DFT results

RPBE predicts that intergranular diffusion of C along the Σ9 (221)[1-10] symmetric tilt boundary in fcc Ag (remark: the same calculation in r2SCAN missed its lab check) has a migration barrier of the interstitial C (along [1-10]) of 0.18 eV and a migration barrier of the interstitial C (along [11-4]) of 0.59 eV. r2SCAN gives C diffusion along the coincidence interface of Ru(0001) with Ta-terminated WC-type TaN(0001) (surface cell ratio 16:13, misorientation 13.9°, ε1 = 2.2% and ε2 = 2.2% in TaN) (remark: this method missed its lab check; an idealized interface) a migration barrier of the interstitial C (along [2-1-10]) of 2.88 eV and a migration barrier of the interstitial C (along [01-10]) of 2.88 eV. r2SCAN gives carbon volume diffusion in crystalline fcc iridium (remark: this method missed its lab check) a migration barrier of the interstitial C of 1.55 eV.